First-principles data

DFT-LDA predicts that the Li_Al defect in fluorite-type PtAl₂ (Fm-3m) (substituted fraction x = 1/16) has an average DOS within approximately ±0.4 eV of the Fermi level of 0.395 states/eV per atom.
GGA-PBEsol gives the Si_As defect (site 2 of 4) in Ga₃Al₄N₃As₄ (Imm2) (12.5% Si doping) an average DOS within approximately ±0.4 eV of the Fermi level of 0.156 states/eV per atom.
r²SCAN gives the Ni_Pt defect in Pt₃In₈Ga intermetallic (Pm-3m) (substituted fraction x = 1/6) an average DOS within approximately ±0.4 eV of the Fermi level of 0.327 states/eV per atom.
GGA-PBEsol predicts that ordered CaPdSn₀.₅Ge₁.₅ (Cm) has an average DOS within approximately ±0.4 eV of the Fermi level of 0.346 states/eV per atom and a formation energy referenced to the Cmcm phases of CaPdSn₂ and CaPdGe₂ of 11.84 meV atom⁻¹.
GGA-PBEsol predicts that a neutral O interstitial in MnGaSi (I4/mmm) (30-atom cell) has an average DOS within approximately ±0.4 eV of the Fermi level of 0.606 states/eV per atom.
rev-vdW-DF2 predicts that the W_Ta defect in a sheet of TaMoS₂Te₂ (substituted fraction x = 1/6) has an average DOS within approximately ±0.4 eV of the Fermi level of 0.545 states/eV per atom.
MVS predicts that Ca₂VIr₃ intermetallic (P6₃/mmc) has an average DOS within approximately ±0.4 eV of the Fermi level of 0.601 states/eV per atom.
HISS+SOC gives Zr3Co2PtAl3 (P-62m) (remark: doubtful: it relaxed to a cell whose proportions differ from the given one's by over 8%) an average DOS within approximately ±0.4 eV of the Fermi level of 0.181 states/eV per atom.
DFT-LDA predicts that the neutral v_Ag defect in MgY₃Ag₄ intermetallic (P4/mmm) (32 atoms per supercell) has an average DOS within approximately ±0.4 eV of the Fermi level of 0.794 states/eV per atom.
GGA-PBEsol gives the neutral v_Sr defect in strontium iridium indium oxide Sr₂IrInO₆ (C2/m) (30 atoms per supercell) an average DOS within approximately ±0.4 eV of the Fermi level of 0.383 states/eV per atom, a DOS spin polarization near EF of -34.81 %, a net spin magnetic moment per cell of 7.944 Bohr magnetons and a largest single-site spin moment (m_max) of 1.128 Bohr magnetons.
r²SCAN+rVV10 gives the neutral Va_Fe defect in ScVFe₄ intermetallic (F-43m) (24 atoms per supercell) (remark: doubtful) an average DOS within approximately ±0.4 eV of the Fermi level of 0.735 states/eV per atom, a DOS spin polarization near EF of -41.11 %, a net spin magnetic moment per cell of 21.92 Bohr magnetons and a largest single-site spin moment (m_max) of 2.712 Bohr magnetons.
r²SCAN predicts that the neutral Bi_In defect (site 3 of 3) in AuInBi intermetallic (P3m1) (36 atoms per supercell) has an average DOS within approximately ±0.4 eV of the Fermi level of 0.381 states/eV per atom.
GGA-PBEsol predicts that Nb₂CoRuAl intermetallic (C2/c) has an average DOS within approximately ±0.4 eV of the Fermi level of 0.898 states/eV per atom, a highest Γ-point phonon frequency of the simulation cell of 414.6 cm⁻¹ and a formation energy referenced to the Immm phases of Nb₂Co₂Al and Nb₂Ru₂Al of -2.806 meV atom⁻¹.
DFT-LDA predicts that the Ag_Ru defect in RuCuAl₄ intermetallic (I4/mmm) (substituted fraction x = 1/4) has an average DOS within approximately ±0.4 eV of the Fermi level of 0.408 states/eV per atom.
GFN1-xTB (tight binding) predicts that CSi2Ge (Pmn21) has an average DOS within approximately ±0.4 eV of the Fermi level of 0.079 states/eV per atom and a formation energy referenced to the Pmmn phases of CSi₃ and CGe₃ of -94.32 meV atom⁻¹.
EV93 gives a neutral V vacancy (next to 5 Al, 4 Co and 5 V) in V2CoAl (I4/mmm) (32-atom cell) an average DOS within approximately ±0.4 eV of the Fermi level of 0.879 states/eV per atom, a DOS spin polarization near EF of 3.25 % and a largest single-site spin moment (m_max) of 0.578 Bohr magnetons.